Simulation summary

Task: estimate the r2SCAN+rVV10//rev-vdW-DF2 result for tetragonal Mo₅Si₃(101) in I4/mcm, tetragonal (outer planes as cut: Si/Mo/MoSi/Mo at depths of 0.0/0.3/0.4/0.5 Å, axes: 9.7 × 9.7 × 4.9 Å) (remark: not checked against measurements).
Answer: work function 4.51 eV

Q: What does DFT (PBEsol) give for the band of the O-H stretch of OH bonded to Hf (the highest in wavenumber of 3 such; one mode per cell) at the reacting site before the step Hf-O-H* + SiCl4 → Hf-O-SiCl3* + HCl (earlier: HfCl4 binds at O-H and loses Cl as HCl, then H2O replaces the grafted group's Cl with OH, releasing HCl (three times)) on α-cristobalite SiO2(101) with 4.9 single silanols per nm² (1.6 nm² cell) (remark: not checked against measurements; rough, from few k-points)?
A: The infrared intensity (per cell, summed over both in-plane directions) is 78 km/mol.

Task: estimate the r2SCAN meta-GGA result for an O atom (bonded to 1 In, 1 Ga and 2 Zn; 3.19 Å from the defect) at interstitial H (charge -1; as a hydroxyl; nearest metals In at 2.5 Å, Ga at 2.6 Å, Ga at 2.7 Å, In at 2.8 Å and Ga at 2.9 Å) in amorphous form of InGaZnO₄ (remark: such values missed their lab check; a learned potential made the glass; metals trap two of the electrons, and in HSE06 such forms are almost never as stable as charge +1; the sign means little, as η is near 1).
Answer: quadrupole coupling C_Q of ¹⁷O 3.87 MHz and field-gradient asymmetry η 0.93

Task: estimate the r2SCAN ΔSCF on r2SCAN+rVV10 geometries result for a C atom (in C5H13AlO; bonded to H, O and 2 C) of reacted AlMe2(OiPr) (turned into C5H13AlFO (with F from the slab, on Si)) on (2×1)-reconstructed Si(100) surface with each dimer atom capped by one F (adsorbed at a surface density of 0.85 × 10¹⁴ per cm²) (remark: not checked against measurements; other products may be lower; less sure, as electrons probably drifted into a level that the hole pulls down).
Answer: core-level C 1s binding-energy shift (relative to C bonded to H, O and 2 C in gaseous AlMe2(OiPr)) 0.94 eV and final-state (screening) part of the C 1s shift (relative to C bonded to H, O and 2 C in gaseous AlMe2(OiPr)) -1.45 eV

Q: What does r2SCAN+rVV10 give for a shorted capacitor of wurtzite Al0.75Sc0.25N (0001) between Ta-ended TaN(111) electrodes (8 cation planes thick, ordered alloy with zigzag chains of the rarer cation, rock-salt TaN strained to fit the film, abrupt single-domain model) (remark: not checked against measurements; an electrode reconstructed)?
A: The out-of-plane polarization in the film's middle as a share of the bulk's is 100 %.

Task: estimate the LAK on r2SCAN geometries result for an O atom (bonded to 2 In and 1 Zn; 1.69 Å from the defect) at interstitial H (charge +1; as a hydroxyl; nearest metals Zn at 2.4 Å, In at 2.5 Å, Zn at 2.6 Å, In at 2.7 Å and Ga at 3.0 Å) in amorphous In-Ga-Zn oxide (In:Ga:Zn = 4:2:3) (remark: such values missed their lab check; a learned potential made the glass; the sign means little, as η is near 1).
Answer: quadrupole coupling C_Q of ¹⁷O -2.86 MHz

Q: What does BEEF-vdW on rev-vdW-DF2 geometries give for an ordered monolayer of the thiol C4H10S (R-SH → RS* + ½ H2, R = butyl) on pristine (110) facet of Mo (remark: this kind of calculation missed its lab check)?
A: The packing density with the lowest energy per molecule (out of 3.58, 4.09 and 4.77) is 3.58 molecules/nm².

Task: estimate the HSE06 hybrid DFT result for interstitial H next to interstitial H in HfO2 in Pca21 (charge +1, spin 1/2, about C1 symmetry, nucleus: Hf with 7 O at 2.13 to 2.21 Å and 1 H at 2.45 Å, 2.59 Å from the atom with the most spin) (remark: this charge is never the stable one; the electron may be partly the host's own).
Answer: net spin on the atom (in its Voronoi cell) 0.202 electrons, net s spin on the atom (in its PAW sphere) 0.002 electrons, net p spin on the atom (in its PAW sphere) 0.005 electrons and net d spin on the atom (in its PAW sphere) 0.187 electrons

Q: What does binary-encounter-Bethe (BEB) theory on Hartree-Fock orbitals with an ωB97M-V threshold give for gaseous SnBr (name: tin monobromide) (remark: not checked against measurements)?
A: The electron-impact ionization rate coefficient (Maxwellian electrons, kT = 2 eV) is 9.7e-16 m³/s, the electron-impact ionization rate coefficient (Maxwellian electrons, kT = 3 eV) is 5.1e-15 m³/s, the electron-impact ionization rate coefficient (Maxwellian electrons, kT = 5 eV) is 2.4e-14 m³/s and the electron-impact ionization rate coefficient (Maxwellian electrons, kT = 10 eV) is 9e-14 m³/s.

Q: What does DFT (PBEsol) give for Si substituting for Ti at the coincidence interface of C54 TiSi2(001) with Ru(0001) (one antisite atom per 0.79 nm², matched at 1:3 surface cells, rotated by 29.9°, Ru strained by 2% and 1.4%, with a the shortest axis and c the longest) (remark: the same calculation in r2SCAN missed its lab check; an idealized interface, with no sites tried inside the Ru; the conductor would break within itself first)?
A: The Rice-Wang change in the work of separation per antisite atom (negative if embrittling) (antisite atom on the TiSi2 fracture surface) is -0.68 eV.

Task: estimate the RPBE on rev-vdW-DF2 geometries result for individual Zr atom on a free-standing 1H-TaS₂ membrane with a single-atom Ta vacancy (remark: not checked against measurements; leaving the opening costs more).
Answer: barrier to pass through the sheet from its deepest site 3.44 eV

Task: estimate the HSE06//r2SCAN+rVV10 result for the reaction HF(g) → HF(surface, split or whole) on amorphous Al₂O₃ with OH (rearranged, 3.6 HF adsorbed per nm²) (surface area of 1.11 nm² per cell) (remark: not checked against measurements; a rebuilt layer, which a real surface needn't reach; one patch of a glass that a learned potential made).
Answer: mean reaction energy (from zero up to this coverage) -1.31 eV and mean reaction energy (from 1.8 per nm² up to this coverage) -1.17 eV